First-principles data

When the reaction Zn(C2H5)2* → Zn(C2H5)* + C2H5* on Ir(111) precovered with 1.9 hfac per nm² (1.61 nm² cell, hfac: hexafluoroacetylacetonate) is calculated with r²SCAN+rVV10//rev-vdW-DF2 (remark: the same calculation in rev-vdW-DF2 missed its lab check on clean surfaces' barriers; further bonds break past the saddle), the activation barrier from the adsorbed reactant is 0.04 eV and the energy of the transition state relative to the gas-phase reactant is -2.55 eV. We ran rev-vdW-DF2 on the reaction Rh(C2H4)(acac)* → Rh(acac)* + C2H4* on Rh(100) (acac: acetylacetonate) (remark: this method missed its lab check) and found that its activation barrier from the adsorbed reactant is 0.64 eV. We ran r²SCAN+rVV10//rev-vdW-DF2 on the reaction Ni(tmeda)Cl* → Ni(tmeda)* + Cl* on Si-terminated NiSi2(111) (tmeda: tetramethylethylenediamine) (remark: the same calculation in rev-vdW-DF2 missed its lab check) and found that its activation barrier from the adsorbed reactant is 0.28 eV. We ran r²SCAN+rVV10//rev-vdW-DF2 on the reaction Ru(hfac)2(CO)2* → Ru(hfac)(CO)2* + hfac* on Ru(0001) (hfac: hexafluoroacetylacetonate) (remark: the same calculation in rev-vdW-DF2 missed its lab check; the saddle is mainly another motion than the bond's breaking) and found that its activation barrier from the adsorbed reactant is 1.35 eV and its energy of the transition state relative to the gas-phase reactant is -3.11 eV. When the reaction Al(CH3CH(CH2)CH3)(iPr-amd)* → Al(CH3CH(CH2)CH3)* + iPr-amd* on Al-terminated Ni2Al3(10-11) (iPr-amd: N,N'-diisopropylacetamidinate) is calculated with optB88-vdW//rev-vdW-DF2 (remark: the same calculation in rev-vdW-DF2 missed its lab check), the activation barrier from the adsorbed reactant is 1.11 eV. We ran RPBE//rev-vdW-DF2 on the reaction Mo(N(CH3)2)4* → Mo(CH3NCH2)(N(CH3)2)3* + H* on Mo(321) precovered with 5.4 Al per nm² (1.67 nm² cell) (remark: the reactant is unbound in this method, so this means little) and found that its activation barrier from the adsorbed reactant is 0.26 eV. When the surface reaction CF2CCHC(CF2)O* → CFCCHC(CF2)O* + F* over θ-CuAl2(101) (Al/Cu termination) is calculated with r²SCAN+rVV10//rev-vdW-DF2 (remark: the same calculation in rev-vdW-DF2 missed its lab check), the activation barrier from the adsorbed reactant is 0.45 eV. When H loss from cyclo[CH2CH2CH2CH2CH]* to the surface, giving cyclo[CH2CH2CH2CHCH]* + H*, on Cu(111) is calculated with rev-vdW-DF2 (remark: this method missed its lab check), the activation barrier from the adsorbed reactant is 0.55 eV. When the splitting of surface-bound SiH2Cl2 into adsorbed SiHCl2 and one hydrogen adatom on the silicon-terminated (112) face of tetragonal WSi2 precovered with 14.5 fluorine atoms per square nanometer (1.24 nm² cell) is calculated with rev-vdW-DF2 (remark: this method missed its lab check on clean surfaces' barriers; the surface itself rearranges; the layer rearranges into a lower form than its reference; the layer has a lower arrangement that the search missed; counts from the reactant's rearranged layer; may include a further rebuilding of the surface), the activation barrier from the adsorbed reactant is 1.35 eV. We ran RPBE//rev-vdW-DF2 on CHCC* dissociation to CCC* + H* on the (110) face of Al-terminated D0₂₃ (ZrAl3-type) ZrAl3 and found that its activation barrier from the adsorbed reactant is 1.21 eV. We ran r²SCAN+rVV10//rev-vdW-DF2 on the splitting of surface-bound HCO into surface-bound CH and one oxygen adatom on the silicon/titanium-terminated (131) face of C54 TiSi2 (a-axis shortest, c-axis longest) (remark: the same calculation in rev-vdW-DF2 missed its lab check) and found that its activation barrier from the adsorbed reactant is 0.94 eV. We ran RPBE//rev-vdW-DF2 on the CH3NC(CH3)NCH2* → CH3NC(CH2)NCH2* + H* step on the (001) face of Al/Cu-terminated η2-CuAl, indexed with b < c < a and found that its activation barrier from the adsorbed reactant is 1.75 eV and its energy of the transition state relative to the gas-phase reactant is -0.69 eV. We ran rev-vdW-DF2 on the elementary step Al(acac)* → Al* + acac* at the Al/Ru-terminated RuAl(110) surface (acac: acetylacetonate) (remark: this method missed its lab check; a much lower path may exist; DFT didn't follow the whole path) and found that its activation barrier from the adsorbed reactant is 1.19 eV. When AlI3* → AlI2* + I* on Cl-precovered Al/Ni-terminated NiAl(110) (7.5 Cl/nm²) (0.94 nm² cell) is calculated with r²SCAN+rVV10//rev-vdW-DF2 (remark: the same calculation in rev-vdW-DF2 missed its lab check on clean surfaces' barriers; it may split as it lands; the saddle has no imaginary mode on a rigid slab), the activation barrier from the adsorbed reactant is 0.43 eV. When the reaction Mo((CH3)3CN)2(N(CH3)2)2* → Mo((CH3)3CN)2(N(CH3)2)* + N(CH3)2* on Si-terminated tetragonal MoSi2(112) precovered with 4.8 Cl per nm² (1.65 nm² cell) is calculated with RPBE//rev-vdW-DF2 (remark: the surface itself rearranges; the layer rearranges into a higher form than its reference, and a lower one may exist; the reactant is unbound in this method, so this means little), the activation barrier from the adsorbed reactant is 1.59 eV. When the surface reaction CCHCH2CHCCH2CH2CO_ads → CCHCH2CHCCHCH2CO_ads + H_ads on single-crystal Pt(111) is calculated with RPBE//rev-vdW-DF2, the activation barrier from the adsorbed reactant is 1.14 eV.